Simulation summary

| formula | system | theory | remark | result |
|---|---|---|---|---|
| sapphire (Al2O3) | hydrogen-zinc pair (H_{i}–Zn_{Al}), charge 0, C1 symmetry, local vibrational mode: the 2nd highest of 3, a bend or wag of H across its bond to O | r²SCAN | - | proportion of the vibrational mode's kinetic energy localised on the hydrogen of the defect 0.96; angle between the c axis and the displacement of the defect H atom 60 ° |
| polar orthorhombic (Pca21) Hf0.5Zr0.5O2 with Al on 6.25% of the cation sites and compensating vacancies on 1.56% of the O sites | (001) film at -3% biaxial strain, one quasi-random Hf15Zr15Al2O63 cell, uniform polarization reversal with the polar and spacer layers swapping roles | LDA | not checked against measurements | polarization switching barrier 49.5 meV per formula unit; energy difference between the reversed and initial states at fixed dopant positions 38.6 meV per formula unit; ½ΔP on switching, c-axis component 54.1 μC/cm2 |